First-principles data

According to GGA-PBEsol, Br substituting for Te in PdTeSe in P3m1 (1 in 9) has a DOS within ~0.4 eV of EF of 0.431 states/eV per atom.
At the r2SCAN+rVV10 level, a two-dimensional structure of SnSb2Te4 in R-3m (2-layer stack) shows an EA of 4.23 eV.